hexagonal CsY2TlTe4 (cesium yttrium thallium telluride) (P-6m2, No. 187), +2.4% biaxial strain in the (0001) plane by PET-OMat-S (machine-learned potential) -> volume 39 Å³ per atom
CsLuZnF6 (P312) by PET-MAD-S 1.6+D3(BJ) (machine-learned potential) -> arithmetic mean of the Voigt and Reuss shear moduli 10.53 GPa, Young's modulus (Voigt–Reuss–Hill average) 28.57 GPa, c11 60.67 GPa, c12 39.61 GPa, c13 23.01 GPa, c33 33.24 GPa
TiVCr2N4 (Pmmm), at 4 GPa by r2SCAN -> reflectivity R(λ = 589 nm) 40.12 %, optical constant n at 589 nm 2.107, extinction coefficient at 589 nm 2.103, optical constant n at 193 nm 2.207, extinction coefficient at 193 nm 1.769
orthorhombic Gd3Cu3Ga8 intermetallic (Immm, No. 71) by PBE+U -> a-axis length 4.271 angstrom, unit-cell parameter b 9.563 angstrom, unit cell dimension c 12.49 angstrom